Task: estimate the r²SCAN+U result for Co₃CuO₄ (space group #139).
Answer: magnetisation 0.00 T, size of the spin polarisation at Fermi level 0.00 % and lead of parallel spins over the best other order -38 meV per magnetic atom